DFT results

| formula | space group | case | theory | mean distance to the nearest neighbour [Å] | distance between the film's outermost nuclei [Å] | shortest distance between two atoms [Å] |
|---|---|---|---|---|---|---|
| Fe1 Hf2 Pt1 Sb2 (110) surface | I-42d, tetragonal | 10.9 Å film | DFT-PBEsol | 2.570 | 9.239 | 2.442 |
| Ag3 Sn1 (100) surface | I4/mmm, tetragonal | 4.2 Å film | DFT-r2SCAN | 2.877 | 2.327 | 2.865 |